Calculated properties

rutile GeO₂ (P42/mnm) with Nb/(Nb+Ge) = 4.17% (1.5×10²¹ cm⁻³), periodic array of neutral dopants, at the undoped r2SCAN lattice, no spin-orbit coupling by HSE06 on r2SCAN geometries (remark: not checked against measurements) → mean energy of the second-lowest majority-spin niobium d level in the conduction band above the valence band maximum 5.62 eV, bottom of the second-lowest majority-spin niobium d level in the conduction band above the valence band edge 5.59 eV, highest energy of the second majority-spin Nb d-like level from the bottom in the conduction band above the top of the valence band 5.65 eV, occupation of the second-lowest majority-spin Nb d level in the CB 0.0 %, Nb projection of the second-lowest majority-spin Nb d-like band in the CB 80 %